First-principles data

crystal & space group & case & method & remark & result \\
\hline
VCo$_{2}$Ge & Fm-3m, cubic & - & RPA@PBEsol & doubtful: it includes the strain energy of another functional's geometry & enthalpy of formation -0.2 eV/atom \\
Al2TaNbO8 & Cm & - & DFT (LDA) & - & calculated E$_{g}$^dir 3.864 eV \\
MgMn$_{4}$SeTe$_{4}$ & R3m, rhombohedral & - & HLE17 & - & largest on-site spin moment 4.564 μB \\
Sr$_{3}$In$_{2}$Cu$_{2}$O$_{5}$Se$_{2}$ & I4/mmm, tetragonal & - & DFT (r2SCAN) & - & electron effective mass m* 0.16 m0 \\
MnPd5 & Amm2 & - & DFT-PBEsol & - & mean atomic volume 14 A^3/atom \\
NiRu$_{7}$ & P-6m2, hexagonal & under biaxial strain of -1.5% in the (10-10) plane & GFN1-xTB (tight binding) & - & mean atomic volume 14 A^3/atom \\
Tl$_{4}$MnSnF$_{12}$ & R-3m, rhombohedral & at 4 GPa & DFT-PBEsol & - & a 5.788 Å; cell parameter along the c axis 28.23 Å; density 7.416 g cm⁻³; mean nearest-neighbor separation 2.109 Å; d$_{min}$(F–first shell) 1.817 Å; maximum first-shell bond length around fluorine 1.974 Å \\
Ir$_{4}$Pt$_{6}$Ni$_{2}$CuAu$_{3}$ & P1, triclinic & at 3 GPa & optB88-vdW & - & mean density of states in a window of roughly ±0.4 eV centred on E$_{F}$ 1.159 states/eV per atom \\